Computed values

Within HSE06 on r2SCAN geometries, an In atom (neighbours O at 2.07, 2.12, 2.13, 2.16 and 2.34 Å; nearest metal Zn at 3.11 Å; 5.35 Å from the defect) at an O vacancy holding one H (charge 0; as H on metal; the missing O was bonded to 3 In; nearest metals In at 2.1 Å, In at 2.2 Å, In at 2.3 Å, Ga at 3.0 Å and Zn at 3.4 Å) in amorphous In-Ga-Zn oxide (In:Ga:Zn = 4:2:3) (remark: not checked against measurements; a learned potential made the glass; it may ionize in a larger cell; this method's Ga and In couplings were 30 to 70% too small in two measured radicals; the isotropic part lacks core polarization; this form is never the stable one in HSE06) is found to have a Fermi contact term for ¹¹⁵In of 107 MHz, a principal hyperfine parameter A_ii of ¹¹⁵In (smallest in magnitude) of 106 MHz, an A_mid(¹¹⁵In) (hyperfine principal value of intermediate magnitude) of 107 MHz and a largest-magnitude principal value of the ¹¹⁵In hyperfine tensor of 109 MHz. Within r2SCAN, an O atom (bonded to 1 Ga and 2 Zn; to 1 Ga and 3 Zn without the defect; 2.51 Å from the defect) at an O vacancy (charge +2; the missing O was bonded to 1 In, 1 Ga and 1 Zn; nearest metals Zn at 2.7 Å, Zn at 2.7 Å, Ga at 2.8 Å, In at 3.1 Å and Ga at 3.6 Å) in a-InGaZnO (In:Ga:Zn = 2:1:2) (remark: such values missed their lab check; a learned potential made the glass; includes a lasting rearrangement of the glass; the sign means little, as η is near 1) is found to have a ¹⁷O QCC (C_Q) of 5.15 MHz and an asymmetry η_Q of the quadrupole coupling tensor of 0.91. Within r2SCAN molecular dynamics, one impact of a neutral 50 eV Ar atom on α-cristobalite SiO2(101) with 4.9 × 10¹⁴ F atoms/cm² (at normal incidence onto a 0 K slab, aimed 0.1 Å from the highest Si, flight line 0.72 Å from F (1.3 Å above the top) and 0.10 Å from Si (0.1 Å below the top), depth below the top host atom, heights above it negative) (remark: one trajectory, not a mean) is found to have a potential energy change at 0.8 fs of -0.01 eV, a potential energy change at 5 fs of 0.13 eV, a potential energy change at 9.2 fs of 1.80 eV, a potential energy change at 13.5 fs of 10.18 eV, a potential energy change at 16.1 fs of 14.28 eV and a potential energy change at 19.2 fs of 9.89 eV. Within r2SCAN-D4//ωB97X-D3(BJ), the protonolysis reaction Pt(CH3O)F5(g) + CH3OH(g) → Pt(CH3O)2F4(g) + HF(g) (remark: the same calculation in ωB97M-V missed its lab check on activation energies; a species has a lower, rearranged form; one step's saddle wasn't found in DFT; strong spin-orbit coupling is left out) is found to have a H(TS) − H(separated reactants) at 298 K for triplet step 2 of 2 of 31.2 kJ/mol. Within rev-vdW-DF2, the reaction NiCp(NO)* → Ni(Cp)* + NO* on Al/Ni-terminated NiAl(110) precovered with 10.7 H per nm² (slab area 0.94 × 10⁻¹⁴ cm² per cell) (remark: this method missed its lab check on clean surfaces' barriers; the barrier may be too high, as the path starts above the reactants' lowest state; the layer rearranges into a higher form than its reference, and a lower one may exist) is found to have a saddle-point energy with respect to the gaseous reactant of -0.92 eV and a ΔE_a,app (covered − clean), with gas-phase reference states of 0.59 eV. TaCl adsorbed on Al-terminated Al3Ta(110) precovered with 2.9 I per nm² (1.4 nm² cell) was studied in RPBE//rev-vdW-DF2 (remark: the same calculation in rev-vdW-DF2 missed its lab check on clean surfaces; an adsorbed state may be short-lived), where its formation energy with Ta(s), HCl(g) and H2(g) as reference states equals -0.37 eV and its weakening of adsorption relative to the clean surface (positive if weaker) equals -0.15 eV. gaseous CrCp(NH2) (name: amido(cyclopentadienyl)chromium) was studied in G0W0@ωB97X-D3(BJ)//ωB97X-D3(BJ) (remark: not checked against measurements), where its E_B of occupied level 7 (numbered from the HOMO, degenerate levels grouped) equals 9.5 eV, its E_B of occupied level 8 (numbered from the HOMO, degenerate levels grouped) equals 10.0 eV, its E_B of occupied level 9 (numbered from the HOMO, degenerate levels grouped) equals 12.2 eV, its E_B of occupied level 10 (numbered from the HOMO, degenerate levels grouped) equals 12.5 eV, its E_B of occupied level 11 (numbered from the HOMO, degenerate levels grouped) equals 13.1 eV and its E_B of occupied level 12 (numbered from the HOMO, degenerate levels grouped) equals 13.4 eV. SiH(NMe2)3 adsorbed on GaN(0001), with NH2 on three in four of the top Ga atoms and NH3 on the rest (undissociated, 0.95 molecules/nm²) was studied in rev-vdW-DF2//r2SCAN+rVV10 (remark: not checked against measurements; the slab has an unscreened polarization field), where its adsorption energy E_ads (negative = exothermic) equals -0.53 eV.